First-principles data

Crystal	Space group	Case	Functional	Remark	Formation energy [eV/atom]	observed
NaLiCoAlO4	Cm	-	GGA-PBEsol	-	-2.1	-
tantalum niobium phosphide (Ta2NbP3)	P-62m, no. 189	-	GGA-PBEsol	-	-1.1	-
WC-type NbN	P-6m2	-	SevenNet-l3i5 (machine-learned potential)	-	-1.1	NbN (phase not stated): formation enthalpy -235.1 kJ/mol (298 K)
yttrium zirconium boride (YZrB4)	Immm, no. 71	-	GGA-PBEsol	doubtful: it includes the strain energy of another functional's geometry	-0.8	-
rutile MgF2	P4_2/mnm, no. 136	-	SevenNet-0 (machine-learned potential)	-	-3.5	formation enthalpy -1124.2 kJ/mol (sellaite, 298 K)
MoSeS	-	sheet	SevenNet-l3i5 (machine-learned potential)	-	-0.8	-
Sc-In-Ga compound Sc4InGa	P-6m2, no. 187	-	MACE-MPA-0 (machine-learned potential)	-	-0.4	-
ScTaO4	P-1	-	r²SCAN	-	-3.5	-
iron cobalt silicide (FeCo2Si6)	P-3m1, no. 164	-	PET-OMat-S (machine-learned potential)	-	-0.4	-
yttrium scandium aluminum nitride (YScAl3N5)	Imm2, no. 44	-	SevenNet-l3i5+D3(BJ) (machine-learned potential)	-	-1.4	-
Ir-Cu-Al compound IrCu5Al4	C2/m, no. 12	-	PET-OMat-S (machine-learned potential)	-	-0.2	-
SrMgO4	P21/c	-	r²SCAN	-	-1.9	-
Si4Ge3C	P-43m	-	GGA-PBE	doubtful: it includes the strain energy of another functional's geometry	0.2	-
ZrTa3Si2Ge2	Fmmm, no. 69	-	GGA-PBE	-	-0.2	-
InGaSeTe	R3m, no. 160	-	PET-MAD-S 1.6+D3(BJ) (machine-learned potential)	-	-0.5	-
Cd5S3Se2	Cm, no. 8	-	r²SCAN	-	-0.8	-
Sn5Si4Ge	R3m, no. 160	-	PET-OMat-S (machine-learned potential)	-	0.2	-
lithium hafnium tungsten oxide (Li2HfWO6)	R3, no. 146	-	GGA-PBE	-	-2.6	-
AgAlSSe	Cc, no. 9	-	GGA-PBEsol	-	-0.7	-
LuTaS2Se2	Pm, no. 6	nanosheet, layer number N = 1	PET-OMat-S (machine-learned potential)	doubtful: it includes the strain energy of another functional's geometry	-1.2	-
CsRb3PbCl6	R-3c	-	PET-MAD-S 1.6+D3(BJ) (machine-learned potential)	-	-2.1	-
LaSnPb2	P4/mmm	-	PBE+D3(BJ)	-	-0.6	-
hexagonal Na3Sb	P63/mmc	-	PET-OMAD-S (machine-learned potential)	-	-0.4	formation enthalpy -47.2 kcal/mol (Na3Bi type, 298 K)
Cd3ZnTeSe3	R3m, no. 160	-	SevenNet-0 (machine-learned potential)	-	-0.6	-
Bi2In2As3Br3	Cm	-	PET-OMAD-S+D3(BJ) (machine-learned potential)	-	-0.4	-
Bi2Sb4Te9	C2/m	sheet, 1 layer	PBE+D3(BJ)	-	-0.1	-
Al3GaSbAs3	R3m, no. 160	-	MACE-MPA-0+D3(BJ) (machine-learned potential)	-	-0.3	-
Zr2CO	P4/mmm, no. 123	-	GGA-PBEsol	-	-1.8	-
SnGeSeS3	P1	-	GGA-PBEsol	-	-0.3	-
WSeTe	P6_3mc, no. 186	nanosheet, layer number N = 1	r²SCAN	doubtful: it includes the strain energy of another functional's geometry	-0.3	-
AlB5N6	P-62m, no. 189	-	rVV10	-	-1.1	-
SnCSi6	Pm, no. 6	-	RPBE	doubtful: it includes the strain energy of another functional's geometry	0.2	-